Q: What does ωB97M-V//ωB97X-D3(BJ) give for F⁺ fragment ion production via e⁻ + TaH2F3 → TaH2F2 + F⁺ + 2e⁻ in the gas phase (remark: not checked against measurements)?
A: The thermochemical threshold energy at 0 K is 23.15 eV.

Task: estimate the PBE0-D3(BJ)//ωB97X-D3(BJ) result for the gas-phase dissociative electron attachment e⁻ + Rh(Me-amd)(C2H4)2 → Rh(Me-amd)(C2H4)⁻ + C2H4 (Me-amd: N,N'-dimethylacetamidinato) (remark: not checked against measurements).
Answer: thermochemical threshold energy at 0 K 0.91 eV

Task: estimate the B2GP-PLYP-D3(BJ)//ωB97X-D3(BJ) result for the gas-phase dissociative electron attachment e⁻ + InMe(PH3) → In(PH3) + CH3⁻ (remark: not checked against measurements).
Answer: thermochemical threshold energy at 0 K 2.26 eV

Q: What does ωB97M-V//ωB97X-D3(BJ) give for the gas-phase electron–SiH3O collision process yielding the Si(O)H2⁺ fragment ion, a neutral H atom and 2 free electrons (parent molecule: siloxy radical) (remark: not checked against measurements)?
A: The thermochemical threshold energy at 0 K is 11.71 eV.

Q: What does ωB97M-V//ωB97X-D3(BJ) give for the gas-phase dissociative ionization e⁻ + GeH3Me → GeH3⁺ + CH3 + 2 e⁻ (remark: not checked against measurements)?
A: The thermochemical threshold energy at 0 K is 11.20 eV.

Q: What does B2GP-PLYP-D3(BJ)//ωB97X-D3(BJ) give for ion-pair production in the gas phase (e + NbF2 → NbF⁺ + F⁻ + e) (remark: not checked against measurements; an electronic state is unsure)?
A: The thermochemical threshold energy at 0 K is 10.63 eV.

Q: What does B2GP-PLYP-D3(BJ)//ωB97X-D3(BJ) give for the gas-phase ion-pair formation e⁻ + AlMe(OSiH3) → Al(OSiH3)⁺ + CH3⁻ + e⁻ (remark: not checked against measurements)?
A: The thermochemical threshold energy at 0 K is 10.19 eV.

Q: What does B2GP-PLYP-D3(BJ)//ωB97X-D3(BJ) give for Cl⁺ fragment ion production via e⁻ + WCl2(NH2) → WCl(NH2) + Cl⁺ + 2e⁻ in the gas phase (remark: not checked against measurements; a ground state's spin is unsure)?
A: The thermochemical threshold energy at 0 K is 17.56 eV.

Task: estimate the r2SCAN-D4//ωB97X-D3(BJ) result for the gas-phase dissociative electron attachment e⁻ + Sb(SiMe3)2 → Sb(SiMe3) + SiMe3⁻ (remark: not checked against measurements).
Answer: thermochemical threshold energy at 0 K 1.70 eV

Task: estimate the CCSD(T)//ωB97X-D3(BJ) result for the gas-phase dissociative electron attachment e⁻ + YHEt2 → YHEt + C2H5⁻ (remark: not checked against measurements).
Answer: thermochemical threshold energy at 0 K 3.11 eV

Q: What does ωB97M-V//ωB97X-D3(BJ) give for the gas-phase electron-impact dissociative ionization ReBr + e⁻ → Br⁺ + Re + 2e⁻ (remark: not checked against measurements; includes a large, rough spin-orbit shift; a ground state's spin is unsure)?
A: The thermochemical threshold energy at 0 K is 14.03 eV.

Task: estimate the CCSD(T)//ωB97X-D3(BJ) result for the gas-phase dissociative electron attachment e⁻ + AlMe3(C2H4) → AlMe3⁻ + C2H4 (remark: not checked against measurements).
Answer: thermochemical threshold energy at 0 K 0.31 eV